First-principles data

HSE06 hybrid DFT predicts that Si substituting for B adjacent to Mg substituting for B in c-boron nitride (charge +1, spin 1/2, about Cs symmetry, nucleus: Mg with 4 N at 1.82 to 1.85 Å, part of the defect, 1.84 Å from the atom with the most spin) (remark: the isotropic part lacks core polarization) has a ²⁵Mg principal hyperfine coupling constant of smallest magnitude of -3.95 MHz, an intermediate-magnitude principal value of the ²⁵Mg hyperfine tensor of 8.33 MHz and a largest-magnitude principal value of the ²⁵Mg hyperfine tensor of 8.34 MHz.
HSE06 hybrid DFT gives Mg substituting for Al adjacent to C substituting for Al in alpha-aluminium oxide in R-3c (charge +2, spin 1, about C1 symmetry, nucleus: Mg with 6 O at 1.94 to 2.25 Å, part of the defect, 1.97 Å from the atom with the most spin) (remark: the isotropic part lacks core polarization) a ²⁵Mg principal hyperfine coupling constant of smallest magnitude of 0.91 MHz, an intermediate-magnitude principal value of the ²⁵Mg hyperfine tensor of 1.38 MHz and a largest-magnitude principal value of the ²⁵Mg hyperfine tensor of 1.48 MHz.
HSE06 hybrid DFT predicts that Pt on Mg's site in MgO in Fm-3m (charge -1, spin 1/2, about D4h symmetry, nucleus: Mg with 6 O at 1.99 to 2.12 Å, 4.23 Å from the atom with the most spin, mean of 4 alike) (remark: the isotropic part lacks core polarization) has a ²⁵Mg principal hyperfine coupling constant of smallest magnitude of -3.92 MHz, an intermediate-magnitude principal value of the ²⁵Mg hyperfine tensor of -3.92 MHz and a largest-magnitude principal value of the ²⁵Mg hyperfine tensor of -5.00 MHz.
HSE06 hybrid DFT predicts that Mg substituting for Ga adjacent to Li substituting for Ga in wurtzite gallium(III) nitride (charge -1, spin 1, about Cs symmetry, nucleus: Mg with 4 N at 2.02 to 2.05 Å, part of the defect, 2.04 Å from the atom with the most spin) (remark: the isotropic part lacks core polarization) has a ²⁵Mg principal hyperfine coupling constant of smallest magnitude of 0.88 MHz, an intermediate-magnitude principal value of the ²⁵Mg hyperfine tensor of 1.97 MHz and a largest-magnitude principal value of the ²⁵Mg hyperfine tensor of 2.06 MHz.
HSE06 hybrid DFT predicts that Mg on Hf's site next to S on O's site in monoclinic HfO2 in P21/c (charge +1, spin 1/2, on the O site with 3 Hf at a mean 2.08 Å, about C1 symmetry, nucleus: Mg with 6 O at 2.00 to 2.47 Å and 1 S at 2.43 Å, part of the defect, 2.43 Å from the atom with the most spin) (remark: this charge is never the stable one; the isotropic part lacks core polarization) has a ²⁵Mg principal hyperfine coupling constant of smallest magnitude of 0.81 MHz, an intermediate-magnitude principal value of the ²⁵Mg hyperfine tensor of 1.30 MHz and a largest-magnitude principal value of the ²⁵Mg hyperfine tensor of 1.36 MHz.